First-principles data

Q: What does r²SCAN with HSE06 band edges give for the point defect O_i in cubic diamond (C) (remark: a further charge may be stable; a lower state may be missing)?
A: The only thermodynamically stable charge state is 0.00 e.

Task: estimate the r²SCAN with HSE06 band edges result for the point defect Sc_Al in CuAu-ordered Ga0.5Al0.5As (atomically ordered alloy).
Answer: only thermodynamically stable charge state 0.00 e

Task: estimate the r²SCAN+rVV10 with HSE06 band edges result for the point defect As_Sb in AlSb (F-43m).
Answer: only thermodynamically stable charge state 0.00 e

Task: estimate the DD-RSH-CAM result for the point defect As_P in zinc blende AlP (F-43m).
Answer: only thermodynamically stable charge state 0.00 e

Q: What does HSE give for the point defect Ti_Sb in rhombohedral Sb2Te3 (R-3m) (remark: a further charge may be stable; this method missed its lab check)?
A: The only thermodynamically stable charge state is 0.00 e.

Q: What does HSE give for the point defect O_i in tungstenite (WS2) (P6_3/mmc) (remark: a further charge may be stable; a lower state may be missing; this method missed its lab check)?
A: The only thermodynamically stable charge state is 0.00 e.

Q: What does r²SCAN+rVV10 with HSE06 band edges give for Se on Te's site in 2H-MoTe2 (P63/mmc)?
A: The only thermodynamically stable charge state is 0.00 e.

Q: What does HSE give for the point defect Na_i in alpha-TeO2 (P4_12_12) (remark: the carriers may be the host's own; a lower state may be missing; a further charge may be stable; this method missed its lab check)?
A: The only thermodynamically stable charge state is 1 e.

Q: What does r²SCAN with HSE06 band edges give for the point defect O_i in zinc blende BP (remark: a further charge may be stable; a lower state may be missing)?
A: The only thermodynamically stable charge state is 0.00 e.

Q: What does r²SCAN+rVV10 with HSE06 band edges give for the point defect Pd_i in zinc blende InAs (F-43m) (remark: a lower state may be missing; a further charge may be stable; this method missed its lab check)?
A: The only thermodynamically stable charge state is 0.00 e.

Task: estimate the HSE result for Sb on As's site in cubic BAs (F-43m).
Answer: only thermodynamically stable charge state 0.00 e

Task: estimate the HSE result for Sn on Ge's site in GeSi3 (P-4m2) (an ordered alloy) (remark: this method missed its lab check).
Answer: only thermodynamically stable charge state 0.00 e